Simulation summary

Calculations on the Bi vacancy (V_{Bi}) in Bi3SbSe6 (P21/m) (Wyckoff position 2e at (0.42, 0.25, 0.85)) with r2SCAN+rVV10 with HSE06 band edges yield a transition level above valence band (+3/+1) of 0.23 eV, a transition level below conduction band (+3/+1) of 0.92 eV, a transition level above valence band (+1/-3) of 0.54 eV and a transition level below conduction band (+1/-3) of 0.62 eV.

With r²SCAN, we obtain for Au on Si's site next to interstitial Si in diamond cubic Si (Fd-3m) a binding energy (positive if they attract) (Au_Si(-1) + Si_i(0) → Au_Si–Si_i(-1)) of 2.67 eV.

Calculations on TmBe13 (110) (Fm-3c) (a half-occupied layer of TmBe termination above Be) with r²SCAN yield a tensile surface stress averaged over directions of 1.3 N/m.

With r2SCAN with HSE06 band edges, we obtain for a Ca-on-Ag antisite defect (Ca_{Ag}) in CaAg2O4 (I41/a) (at the chemical potentials of the host's decomposition phases) (remark: further charges may be stable) a formation energy with Fermi level in mid gap of 2.50 eV.

With PBE0, we obtain for Sr incorporated on the Zr sublattice (Sr_{Zr}) in monoclinic zirconium oxide (remark: the host may rearrange around Sr_Zr(+2)) a metastable transition level above valence band (+2/+1) of 0.91 eV.

Calculations on Al3TiN4 (210) (Pm-3m) (AlTiN2 termination above Al2N2) with r²SCAN yield a work function of 2.67 eV.

With r²SCAN, we obtain for Ti3Ni4Zn (0001) (R-3m) (a half-occupied layer of Zn termination above Ni) a work function of 4.63 eV.

With r2SCAN+rVV10, we obtain for the (100) surface of CdAs2 (I4122) (ending in half a plane of Cd over As, from the bulk band edges) an ionization energy of 4.55 eV.

With HSE, we obtain for interstitial O in Ca2GeO4 (Pnma) a transition level above valence band (-1/-2) of 3.26 eV and a transition level below conduction band (-1/-2) of 2.23 eV.

With r²SCAN, we obtain for BaZn2F6 (10-10) (P-31m) (a half-occupied layer of BaF2 termination above Zn) a surface energy of 0.60 J/m².

Calculations on In incorporated on the Cd sublattice (In_{Cd}) in ordered CdGe0.5Si0.5P2 (I-4) (lattice site 2a (0 0 0), growth environment most favourable for its incorporation) with r2SCAN with HSE06 band edges yield a formation energy with Fermi level in mid gap of 0.28 eV.

Calculations on HgC4N3H5Cl2 (011) (P21/m) (a half-occupied layer of Hg termination above H, from the bulk band edges) with HSE yield an ionization energy of 6.94 eV.

With r2SCAN with HSE06 band edges, we obtain for N incorporated on the O sublattice (N_{O}) in DyMoO4Cl (C2/m) (crystallographic position 8j, x/a = 0.2, y/b = 0.31, z/c = 0.15) a unpaired electrons (charge +1) of 0.00, a unpaired electrons (charge 0) of 1 and a unpaired electrons (charge -1) of 0.00.

Calculations on the Sr vacancy (V_{Sr}) in paracelsian-type SrGa2Si2O8 with r2SCAN with HSE06 band edges (remark: further charges may be stable) yield an emission width at 300 K (electron capture at charge -1) of 0.78 eV.

Calculations on O on F's site in cubic BaF2 (Fm-3m) with r2SCAN with HSE06 band edges yield a zero phonon line (hole capture at charge -1) of 4.46 eV, a relaxation energy (hole capture at charge -1) of 1.32 eV, a mean phonon energy (hole capture at charge -1) of 28 meV, a lower bound on the Huang Rhys factor (hole capture at charge -1) of 46.9, a classical barrier to nonradiative capture (hole capture at charge -1) of 1.88 eV and an emission peak if radiative (hole capture at charge -1) of 3.14 eV.

Calculations on the P vacancy (V_{P}) in In3AsP2 (Cc) (4a site at (0.38, 0.42, 0.13)) with HSE yield a transition level above valence band (+3/+1) of 0.12 eV, a transition level below conduction band (+3/+1) of 0.95 eV, a transition level above valence band (+1/-1) of 0.88 eV and a transition level below conduction band (+1/-1) of 0.19 eV.

Calculations on LaPd5 (10-11) (P6/mmm) (a half-occupied layer of Pd termination above LaPd2) with r²SCAN yield a work function of 4.00 eV.

Calculations on the Hg vacancy (V_{Hg}) in ordered Mg0.25Hg0.25Zn0.5S (I-42m) with r2SCAN with HSE06 band edges (remark: further charges may be stable) yield a zero phonon line (electron capture at charge -1) of 1.34 eV, a relaxation energy (electron capture at charge -1) of 0.51 eV, a mean phonon energy (electron capture at charge -1) of 27 meV, a lower bound on the Huang Rhys factor (electron capture at charge -1) of 18.9, a classical barrier to nonradiative capture (electron capture at charge -1) of 0.34 eV and an emission peak if radiative (electron capture at charge -1) of 0.83 eV.

Calculations on Ca2LaIr (Cmcm) with r2SCAN+rVV10 yield an exfoliation energy of 68.6 meV/Å², an exfoliation energy of 326 meV/atom, a layer states at Fermi level of 0.76 per eV per atom, a layer work function of 2.96 eV and a layer net moment of 0.43 μB per formula unit.

With r²SCAN, we obtain for Be migration by the interstitial mechanism in GaSb (F-43m) (zinc-blende, charge +2) (remark: r2SCAN's barrier changed by +0.40 eV from the smaller supercell to the larger, so it may not be converged in the cell's size) a migration barrier (in all three dimensions) of 0.36 eV.

Calculations on a native S interstitial (S_{i}) in SrIn2S4 (strontium thioindate) (Fddd) with r2SCAN+rVV10 with HSE06 band edges yield a transition level above valence band (+2/+1) of 0.76 eV, a transition level below conduction band (+2/+1) of 2.45 eV, a transition level above valence band (+1/0) of 0.84 eV, a transition level below conduction band (+1/0) of 2.38 eV, a transition level above valence band (0/-2) of 2.10 eV and a transition level below conduction band (0/-2) of 1.12 eV.

Calculations on Sn3Se4 (001) (C2/m) (Se termination above Sn) with r2SCAN+rVV10 yield a work function of 5.20 eV.

Calculations on C on O's site in Ag2Ta4O11 (R-3c) (site 36f at 0.03 0.28 0.53) with r2SCAN with HSE06 band edges (remark: further charges may be stable) yield a transition level above valence band (+4/-2) of 2.33 eV and a transition level below conduction band (+4/-2) of 1.80 eV.

Calculations on CoRu (001) (Pmma) (Co termination above Ru) with r²SCAN yield an outer atoms move out from slab middle (Co) of -0.09 Å.